Calculated properties

Cd5I8 (cadmium iodide) (P2/m) was studied in HSE06 hybrid DFT, where its theoretical smallest valence-to-conduction band separation at the same k-point equals 2.83 eV.
Within G0W0@r2SCAN (with r2SCAN's spin-orbit coupling added), Al2SbAsO8 (P2) is found to have a theoretical direct bandgap E_g,dir (G0W0 with SOC) of 5.32 eV and a lowest direct bandgap relative to the fundamental bandgap (one-shot GW with spin-orbit interaction) of 0.00 eV.
Within r2SCAN meta-GGA, KTl3Zn2B4O10 (P1) is found to have a G-modulus of 10 GPa and a Young's modulus E of 27 GPa.
H in an interstitial position (H_i) in Ba2BiI (barium bismuth iodide) (R-3m) was studied in r2SCAN, against HSE06's band edges, where its E_C − E_D equals 0.74 eV, its defect acceptor level above the valence band edge equals 0.72 eV, its trap depth of the deepest defect level, relative to the nearest band edge equals 0.72 eV and its formation energy of interstitial H⁺ with the Fermi level at the valence band maximum equals 0.55 eV.
Sr5Ca2Mg4O5N4 (R3m) was studied in DD-r2SCANH with spin-orbit coupling, where its smallest vertical gap relative to the band gap E_g, both from DD-r2SCANH equals 0.40 eV.
Within HSE06 hybrid DFT, CuNbF8 (copper niobium fluoride) (P-1) is found to have a theoretical smallest valence-to-conduction band separation at the same k-point of 3.89 eV and a theoretical E_g (with SOC) of 3.84 eV.
Sb on Te's site in Mg2ZnTe3 (Cc) was studied in the study of a defect (r2SCAN+rVV10, against HSE06's band edges, with one trapped carrier's self-interaction removed), where its defect formation energy for a midgap Fermi level, minimized over the allowed atomic chemical potentials equals 0.64 eV.
Within r2SCAN meta-GGA, the (30-1) face of Cd2Si2AsP3 (C2) is found to have an ionization energy of 5.4 eV.
Rb6Fe6SnSi17O48 (P1) was studied in r2SCAN+U, where its net spin moment equals 0.0 Bohr magnetons per atom.
BaSr7Zn8O16 (barium strontium zinc oxide) (Pm) was studied in HSEsol, where its theoretical E_g (with SOC) equals 3.89 eV, its theoretical density equals 5.84 g cm⁻³ and its energy relative to the most stable decomposition products equals 8 meV per atom.
Within the study of a defect (r2SCAN, against HSE06's band edges, with one trapped carrier's self-interaction removed), Li at the Zn position (LiZn) in Mg3Zn7Te2O16 (C222_1) is found to have a defect formation energy for a midgap Fermi level, minimized over the allowed atomic chemical potentials of 0.87 eV.
Within r2SCAN+rVV10, the (112) face of In3GaN4 (indium gallium nitride) (I-42m) (remark: may be polar) is found to have a surface energy γ of 2.5 J m-2.
Ga15MoN16 (gallium molybdenum nitride) (Cm) was studied in r2SCAN meta-GGA, where its atomic volume equals 12 Å3/atom.
BaCdO (barium cadmium oxide) (P4/nmm) was studied in r2SCAN meta-GGA, where its atomic volume equals 22 Å3/atom.
Within r2SCAN meta-GGA, Ti3AsS3 (P63/m) (remark: the magnetic order is undecided) is found to have a net spin moment of 0.0 Bohr magnetons per atom.
TlBiS2 (thallium bismuth sulfide) (Fd-3m) was studied in r2SCAN meta-GGA, where its G-modulus equals 25 GPa and its Young's modulus E equals 65 GPa.
The (112) face of Hf2Ir2SnTe (hafnium iridium tin telluride) (P-4m2) was studied in the study of adsorption in HSE06 (starting from r2SCAN+rVV10's structures), where its HSE06 adsorption energy of C equals 3.33 eV.
MgFeRh2 (Fm-3m) was studied in r2SCAN meta-GGA, where its theoretical E_g equals 0.0 eV.
GaSnTaO6 (gallium tin tantalum oxide) (Pbcn) was studied in HSE06 hybrid DFT, where its theoretical E_g equals 5.2 eV.
Within r2SCAN meta-GGA, the (100) face of intermetallic Li2PdAl (P4_2/mmc) is found to have an electron work function of 2.8 eV.
Within r2SCAN+rVV10, the (114) face of Mg3Se2S (I-4m2) is found to have a surface energy γ of 0.8 J m-2.
Within r2SCAN meta-GGA, YSnO2F (P4/nmm) is found to have an incompressibility of 58 GPa.
Ba3AlO3NHF (Pnma) was studied in r2SCAN+rVV10, where its atomic volume equals 16 Å3/atom.
LiRhGeO4 (P4_122) was studied in HSE06 hybrid DFT, where its theoretical smallest valence-to-conduction band separation at the same k-point equals 4.18 eV, its theoretical density equals 5.70 g cm⁻³ and its energy relative to the most stable decomposition products equals -87 meV per atom. In the lab, LiRhGeO4 (spinel) shows a density of 5.55 g/cm³ (X-ray density).
Within r2SCAN+rVV10, PtSbAs (Pca2_1) is found to have a net spin moment of 0.0 Bohr magnetons per atom.
In4SeS3 (Pmn2_1) was studied in r2SCAN+rVV10, where its theoretical E_g equals 1.1 eV.
Within r2SCAN meta-GGA, a neutral N monovacancy (VN) in ScTaN2 (scandium tantalum nitride) (P6_3/mmc) (N-rich chemical potentials) is found to have an E_form of 4.6 eV.
TiTe3 (titanium telluride) (P2_1/m) was studied in r2SCAN+D4, where its atomic volume equals 28 Å3/atom.
Within r2SCAN meta-GGA, Sc2B2Bi (P-6m2) is found to have an incompressibility of 113 GPa.
The (21-30) surface of BaSi2O5 (P3121) was studied in r2SCAN meta-GGA (remark: perhaps lowered by a distortion), where its surface energy γ equals 0.8 J m-2.
The (101) face of Ag7InP8N16 (P-4) was studied in r2SCAN meta-GGA (remark: perhaps lowered by a distortion), where its surface energy γ equals 1.2 J m-2.
HfV2O6 (hafnium vanadium oxide) (C2/m) was studied in r2SCAN+U+rVV10, where its ΔH_f equals -2.9 eV per atom.